Relaxed structures from a DFT study of NO adsorbed on fluorinated rutile SnO2(110), with 4.7 terminal F and 4.7 bridging F per nm²

They can include metastable forms and reference structures, such as a clean host or a free molecule. Learned potentials proposed many of the starting structures, and made any amorphous part.

A slab (F24NO85Sn48, net moment 1 μB), relaxed in r2SCAN+rVV10 with the first 78 atoms held:
158
Lattice="11.7086 0 0 4.0184 10.9974 0 0 0 31" pbc="T T F"
F 2.622 1.834 5.001
F 5.241 3.667 5.001
F 7.865 5.499 5.001
F 10.487 7.33 5.001
F 13.108 9.16 5.001
F 4.019 10.996 5
F 7.162 0.92 5.77
F 9.783 2.751 5.77
F 12.404 4.586 5.769
F 3.317 6.419 5.77
F 5.939 8.251 5.77
F 8.559 10.085 5.769
Sn 11.705 0.003 6.897
Sn 2.618 1.837 6.897
Sn 5.239 3.67 6.898
Sn 7.86 5.502 6.898
Sn 10.481 7.336 6.897
Sn 13.102 9.168 6.897
O 9.626 0.186 7.003
O 4.697 1.655 7.011
O 12.247 2.019 7.004
O 7.318 3.487 7.01
O 3.159 3.853 7.006
O 9.939 5.321 7.011
O 5.781 5.686 7.006
O 12.559 7.154 7.012
O 8.402 7.519 7.005
O 3.473 8.987 7.01
O 11.023 9.352 7.005
O 6.094 10.82 7.011
Sn 5.851 0.004 7.1
Sn 8.472 1.837 7.101
Sn 11.093 3.67 7.098
Sn 13.714 5.503 7.1
Sn 4.627 7.336 7.1
Sn 7.248 9.169 7.099
O 7.161 0.921 8.353
O 9.782 2.755 8.352
O 12.402 4.587 8.352
O 3.316 6.42 8.352
O 5.937 8.254 8.352
O 8.558 10.087 8.352
O 11.704 0.006 8.982
O 2.617 1.838 8.983
O 5.239 3.671 8.984
O 7.86 5.503 8.984
O 10.481 7.336 8.983
O 13.102 9.17 8.983
Sn 1.308 0.92 10.277
Sn 3.929 2.753 10.277
Sn 6.55 4.586 10.278
Sn 9.171 6.419 10.278
Sn 11.792 8.252 10.277
Sn 14.413 10.085 10.277
O 9.217 0.771 10.363
Sn 7.162 0.921 10.416
O 5.106 1.071 10.364
O 11.839 2.604 10.364
Sn 9.783 2.753 10.415
O 7.727 2.903 10.363
O 2.751 4.437 10.364
Sn 12.404 4.586 10.414
O 10.348 4.736 10.364
O 5.373 6.27 10.362
Sn 3.317 6.42 10.415
O 12.969 6.569 10.362
O 7.994 8.103 10.363
Sn 5.938 8.252 10.415
O 3.882 8.402 10.363
O 10.614 9.936 10.362
Sn 8.559 10.085 10.415
O 6.503 10.235 10.362
O 11.706 0.004 11.594
O 2.618 1.837 11.595
O 5.239 3.671 11.595
O 7.86 5.504 11.595
O 10.482 7.336 11.595
O 13.102 9.169 11.594
O 7.159 0.92 12.458
O 9.785 2.756 12.459
O 12.406 4.588 12.461
O 3.317 6.42 12.462
O 5.938 8.252 12.462
O 8.556 10.084 12.461
Sn 11.706 0.004 13.629
Sn 2.618 1.837 13.63
Sn 5.238 3.67 13.628
Sn 7.861 5.504 13.628
Sn 10.482 7.336 13.63
Sn 13.102 9.169 13.628
O 9.649 0.154 13.699
O 4.674 1.687 13.702
O 12.27 1.987 13.702
O 7.295 3.521 13.701
O 3.183 3.819 13.704
O 9.917 5.354 13.703
O 5.805 5.651 13.707
O 12.537 7.187 13.705
O 8.426 7.485 13.705
O 3.449 9.021 13.705
O 11.046 9.319 13.701
O 6.071 10.853 13.705
Sn 5.848 0.002 13.767
Sn 8.473 1.838 13.76
Sn 11.096 3.672 13.771
Sn 13.715 5.504 13.776
Sn 4.627 7.336 13.776
Sn 7.247 9.168 13.777
O 7.164 0.922 15.069
O 9.78 2.752 15.074
O 12.403 4.585 15.084
O 3.316 6.419 15.082
O 5.938 8.252 15.083
O 8.562 10.087 15.084
O 11.7 0.012 15.706
O 2.618 1.836 15.707
O 5.242 3.662 15.705
O 7.867 5.497 15.706
O 10.481 7.339 15.708
O 13.097 9.177 15.706
Sn 6.547 4.59 16.94
Sn 14.415 10.083 16.948
Sn 1.307 0.919 16.953
Sn 3.927 2.755 16.951
Sn 9.171 6.421 16.952
Sn 11.794 8.252 16.953
O 9.235 0.741 17.091
Sn 7.16 0.92 17.13
O 5.092 1.107 17.083
O 11.855 2.569 17.087
Sn 9.785 2.755 17.14
O 7.702 2.931 17.091
O 2.775 4.403 17.073
O 10.321 4.765 17.079
O 5.396 6.236 17.066
O 12.946 6.602 17.073
O 8.018 8.07 17.075
O 3.859 8.435 17.069
O 10.644 9.912 17.087
O 6.481 10.268 17.074
Sn 12.406 4.588 17.162
Sn 3.317 6.42 17.161
Sn 5.937 8.252 17.162
Sn 8.557 10.084 17.162
F 11.699 0.006 18.295
F 2.621 1.836 18.294
F 5.249 3.666 18.296
F 7.86 5.49 18.296
F 10.482 7.337 18.294
F 13.103 9.174 18.295
F 7.176 0.935 19.077
F 9.737 2.75 19.07
F 12.384 4.578 19.068
F 3.321 6.413 19.066
F 5.943 8.247 19.066
F 8.579 10.105 19.069
N 7.745 2.573 20.526
O 8.242 2 21.322

A slab (F24NO85Sn48, net moment 1 μB), relaxed in r2SCAN+rVV10 with the first 78 atoms held:
158
Lattice="11.7086 0 0 4.0184 10.9974 0 0 0 31" pbc="T T F"
F 2.622 1.834 5.001
F 5.241 3.667 5.001
F 7.865 5.499 5.001
F 10.487 7.33 5.001
F 13.108 9.16 5.001
F 4.019 10.996 5
F 7.162 0.92 5.77
F 9.783 2.751 5.77
F 12.404 4.586 5.769
F 3.317 6.419 5.77
F 5.939 8.251 5.77
F 8.559 10.085 5.769
Sn 11.705 0.003 6.897
Sn 2.618 1.837 6.897
Sn 5.239 3.67 6.898
Sn 7.86 5.502 6.898
Sn 10.481 7.336 6.897
Sn 13.102 9.168 6.897
O 9.626 0.186 7.003
O 4.697 1.655 7.011
O 12.247 2.019 7.004
O 7.318 3.487 7.01
O 3.159 3.853 7.006
O 9.939 5.321 7.011
O 5.781 5.686 7.006
O 12.559 7.154 7.012
O 8.402 7.519 7.005
O 3.473 8.987 7.01
O 11.023 9.352 7.005
O 6.094 10.82 7.011
Sn 5.851 0.004 7.1
Sn 8.472 1.837 7.101
Sn 11.093 3.67 7.098
Sn 13.714 5.503 7.1
Sn 4.627 7.336 7.1
Sn 7.248 9.169 7.099
O 7.161 0.921 8.353
O 9.782 2.755 8.352
O 12.402 4.587 8.352
O 3.316 6.42 8.352
O 5.937 8.254 8.352
O 8.558 10.087 8.352
O 11.704 0.006 8.982
O 2.617 1.838 8.983
O 5.239 3.671 8.984
O 7.86 5.503 8.984
O 10.481 7.336 8.983
O 13.102 9.17 8.983
Sn 1.308 0.92 10.277
Sn 3.929 2.753 10.277
Sn 6.55 4.586 10.278
Sn 9.171 6.419 10.278
Sn 11.792 8.252 10.277
Sn 14.413 10.085 10.277
O 9.217 0.771 10.363
Sn 7.162 0.921 10.416
O 5.106 1.071 10.364
O 11.839 2.604 10.364
Sn 9.783 2.753 10.415
O 7.727 2.903 10.363
O 2.751 4.437 10.364
Sn 12.404 4.586 10.414
O 10.348 4.736 10.364
O 5.373 6.27 10.362
Sn 3.317 6.42 10.415
O 12.969 6.569 10.362
O 7.994 8.103 10.363
Sn 5.938 8.252 10.415
O 3.882 8.402 10.363
O 10.614 9.936 10.362
Sn 8.559 10.085 10.415
O 6.503 10.235 10.362
O 11.706 0.004 11.594
O 2.618 1.837 11.595
O 5.239 3.671 11.595
O 7.86 5.504 11.595
O 10.482 7.336 11.595
O 13.102 9.169 11.594
O 7.163 0.923 12.458
O 9.786 2.756 12.461
O 12.404 4.587 12.462
O 3.317 6.419 12.462
O 5.936 8.251 12.462
O 8.556 10.084 12.459
Sn 11.705 0.004 13.629
Sn 2.617 1.837 13.628
Sn 5.239 3.671 13.628
Sn 7.861 5.504 13.63
Sn 10.482 7.336 13.629
Sn 13.103 9.169 13.628
O 9.649 0.154 13.7
O 4.674 1.688 13.702
O 12.271 1.986 13.704
O 7.296 3.521 13.702
O 3.184 3.818 13.706
O 9.916 5.354 13.705
O 5.805 5.652 13.704
O 12.537 7.188 13.706
O 8.425 7.486 13.702
O 3.449 9.02 13.704
O 11.046 9.319 13.7
O 6.071 10.852 13.703
Sn 5.85 0.004 13.76
Sn 8.475 1.84 13.768
Sn 11.095 3.671 13.777
Sn 13.714 5.503 13.775
Sn 4.626 7.335 13.777
Sn 7.245 9.167 13.771
O 7.159 0.92 15.069
O 9.78 2.752 15.084
O 12.404 4.586 15.083
O 3.317 6.419 15.082
O 5.94 8.253 15.084
O 8.562 10.088 15.074
O 11.702 0.006 15.707
O 2.621 1.829 15.705
O 5.246 3.665 15.705
O 7.861 5.503 15.708
O 10.476 7.344 15.707
O 13.097 9.177 15.706
Sn 3.926 2.757 16.941
Sn 11.794 8.251 16.948
Sn 1.306 0.921 16.952
Sn 6.549 4.588 16.951
Sn 9.172 6.419 16.953
Sn 14.413 10.083 16.952
O 9.23 0.736 17.087
Sn 7.163 0.922 17.131
O 5.088 1.103 17.094
O 11.861 2.57 17.075
O 7.697 2.929 17.084
O 2.775 4.404 17.067
O 10.325 4.769 17.074
O 5.396 6.237 17.074
O 12.946 6.602 17.069
O 8.021 8.076 17.087
O 3.859 8.435 17.072
O 10.637 9.909 17.092
Sn 8.556 10.084 17.14
O 6.485 10.27 17.08
Sn 9.785 2.755 17.162
Sn 12.405 4.587 17.161
Sn 3.316 6.419 17.161
Sn 5.936 8.251 17.163
F 11.704 0.004 18.294
F 2.63 1.833 18.296
F 5.24 3.66 18.296
F 7.86 5.5 18.295
F 10.482 7.343 18.295
F 13.097 9.171 18.296
F 7.148 0.912 19.078
F 9.758 2.741 19.069
F 12.406 4.581 19.066
F 3.32 6.415 19.066
F 5.952 8.268 19.069
F 8.577 10.123 19.071
N 5.434 0.894 20.547
O 5.821 0.219 21.325

A slab (F24NO85Sn48, net moment 1 μB), relaxed in r2SCAN+rVV10 with the first 78 atoms held:
158
Lattice="11.7086 0 0 4.0184 10.9974 0 0 0 31" pbc="T T F"
F 2.622 1.834 5.001
F 5.241 3.667 5.001
F 7.865 5.499 5.001
F 10.487 7.33 5.001
F 13.108 9.16 5.001
F 4.019 10.996 5
F 7.162 0.92 5.77
F 9.783 2.751 5.77
F 12.404 4.586 5.769
F 3.317 6.419 5.77
F 5.939 8.251 5.77
F 8.559 10.085 5.769
Sn 11.705 0.003 6.897
Sn 2.618 1.837 6.897
Sn 5.239 3.67 6.898
Sn 7.86 5.502 6.898
Sn 10.481 7.336 6.897
Sn 13.102 9.168 6.897
O 9.626 0.186 7.003
O 4.697 1.655 7.011
O 12.247 2.019 7.004
O 7.318 3.487 7.01
O 3.159 3.853 7.006
O 9.939 5.321 7.011
O 5.781 5.686 7.006
O 12.559 7.154 7.012
O 8.402 7.519 7.005
O 3.473 8.987 7.01
O 11.023 9.352 7.005
O 6.094 10.82 7.011
Sn 5.851 0.004 7.1
Sn 8.472 1.837 7.101
Sn 11.093 3.67 7.098
Sn 13.714 5.503 7.1
Sn 4.627 7.336 7.1
Sn 7.248 9.169 7.099
O 7.161 0.921 8.353
O 9.782 2.755 8.352
O 12.402 4.587 8.352
O 3.316 6.42 8.352
O 5.937 8.254 8.352
O 8.558 10.087 8.352
O 11.704 0.006 8.982
O 2.617 1.838 8.983
O 5.239 3.671 8.984
O 7.86 5.503 8.984
O 10.481 7.336 8.983
O 13.102 9.17 8.983
Sn 1.308 0.92 10.277
Sn 3.929 2.753 10.277
Sn 6.55 4.586 10.278
Sn 9.171 6.419 10.278
Sn 11.792 8.252 10.277
Sn 14.413 10.085 10.277
O 9.217 0.771 10.363
Sn 7.162 0.921 10.416
O 5.106 1.071 10.364
O 11.839 2.604 10.364
Sn 9.783 2.753 10.415
O 7.727 2.903 10.363
O 2.751 4.437 10.364
Sn 12.404 4.586 10.414
O 10.348 4.736 10.364
O 5.373 6.27 10.362
Sn 3.317 6.42 10.415
O 12.969 6.569 10.362
O 7.994 8.103 10.363
Sn 5.938 8.252 10.415
O 3.882 8.402 10.363
O 10.614 9.936 10.362
Sn 8.559 10.085 10.415
O 6.503 10.235 10.362
O 11.706 0.004 11.594
O 2.618 1.837 11.595
O 5.239 3.671 11.595
O 7.86 5.504 11.595
O 10.482 7.336 11.595
O 13.102 9.169 11.594
O 7.164 0.922 12.458
O 9.786 2.756 12.461
O 12.404 4.587 12.462
O 3.316 6.42 12.462
O 5.936 8.251 12.462
O 8.556 10.083 12.459
Sn 11.706 0.005 13.629
Sn 2.618 1.837 13.629
Sn 5.239 3.671 13.629
Sn 7.86 5.503 13.63
Sn 10.481 7.335 13.628
Sn 13.103 9.169 13.627
O 9.65 0.154 13.701
O 4.675 1.687 13.7
O 12.271 1.986 13.705
O 7.295 3.52 13.701
O 3.184 3.819 13.706
O 9.916 5.354 13.705
O 5.805 5.652 13.706
O 12.537 7.188 13.707
O 8.425 7.485 13.703
O 3.45 9.02 13.704
O 11.047 9.319 13.701
O 6.072 10.852 13.703
Sn 5.85 0.004 13.759
Sn 8.476 1.84 13.767
Sn 11.095 3.671 13.777
Sn 13.715 5.503 13.775
Sn 4.626 7.335 13.777
Sn 7.245 9.167 13.771
O 7.16 0.919 15.069
O 9.78 2.752 15.084
O 12.404 4.587 15.083
O 3.316 6.42 15.082
O 5.939 8.255 15.084
O 8.562 10.087 15.074
O 11.706 0.006 15.707
O 2.624 1.829 15.707
O 5.245 3.662 15.707
O 7.861 5.5 15.708
O 10.475 7.342 15.706
O 13.1 9.177 15.705
Sn 3.927 2.756 16.948
Sn 11.795 8.249 16.94
Sn 1.307 0.922 16.953
Sn 6.548 4.588 16.953
Sn 9.171 6.418 16.952
Sn 14.415 10.085 16.951
O 9.231 0.735 17.084
Sn 7.163 0.922 17.129
O 5.089 1.101 17.092
O 11.861 2.571 17.075
O 7.698 2.928 17.088
O 2.774 4.404 17.07
O 10.324 4.769 17.076
O 5.395 6.237 17.073
O 12.946 6.603 17.067
O 8.021 8.075 17.08
O 3.859 8.436 17.074
O 10.64 9.908 17.094
Sn 8.557 10.084 17.139
O 6.487 10.27 17.087
Sn 9.785 2.755 17.162
Sn 12.405 4.587 17.162
Sn 3.316 6.419 17.161
Sn 5.936 8.251 17.163
F 11.702 0.005 18.294
F 2.625 1.836 18.296
F 5.239 3.665 18.296
F 7.86 5.502 18.295
F 10.482 7.349 18.296
F 13.093 9.173 18.296
F 7.149 0.909 19.078
F 9.762 2.734 19.069
F 12.399 4.591 19.067
F 3.313 6.425 19.066
F 5.958 8.261 19.069
F 8.602 10.09 19.071
N 10.569 10.293 20.525
O 10.077 10.877 21.316
